{"formula": "gas-phase dissociative ionization e⁻ + nacnac → CH3NCCHC(CH3)NCH3 + CH3⁺ + 2 e⁻", "case": "parent molecule: the neutral radical of the N,N'-dimethyl-2,4-pentanediiminato ligand", "xc": "CCSD(T)//ωB97X-D3(BJ)", "remark": "not checked against measurements", "thermochemical threshold Eth(0 K) [eV]": 11.48}
{"formula": "gas-phase dissociative ionization e⁻ + Ge(hmds)(OH) → Ge(OH) + hmds⁺ (rearranged) + 2 e⁻", "case": "hmds: bis(trimethylsilyl)amido", "xc": "B2GP-PLYP-D3(BJ)//ωB97X-D3(BJ)", "remark": "not checked against measurements", "thermochemical threshold Eth(0 K) [eV]": 9.61}